Simulation summary

formula	case	functional	remark	segregation energy from the film's middle (negative if favorable) [eV per Ge]
a free-standing (110) film of 6 cation layers cut from rutile (P42/mnm) TiO2	2×1 cell, bare, doped with 1 Ge for Ti per 38 Å² cell, dopants in the second cation layer	r²SCAN+rVV10	this method missed its lab check	-0.017
isolated slab of 6 cation layers cleaved from bulk rutile SnO2 (P42/mnm) along the (110) plane	1 Ge_Sn in a bare 2×1 cell of 43 Å², dopants in the first subsurface cation layer	r²SCAN on r²SCAN+rVV10 geometries	the same calculation in r2SCAN+rVV10 missed its lab check	-0.052
isolated slab with 6 metal-atom layers built from bulk antipolar Pbca ZrO2 in the (001) orientation	bare surfaces, (hkl) referred to 10.1 × 5.3 × 5.1 Å, 1 Ge-for-Zr substitution per 53 Å² cell, dopants in the outermost cation layer	r²SCAN+rVV10	this method missed its lab check	-1.094